Within PBEsol on r²SCAN geometries, a Ru substitutional on Mo (Ru_Mo) in MoN [Pnma] (Δμi ≤ 0 and vacancy E_f ≥ 0 as the only bounds on the rich limits, no limits from other compounds) (remark: not checked against measurements; the perfect host can distort, which makes this less sure) is found to have an E_sol(Ru), Mo-rich, μ_Ru = E_bulk(Ru) of 1.90 eV and an E_sol(Ru), N-rich, μ_Ru = E_bulk(Ru) of 0.83 eV.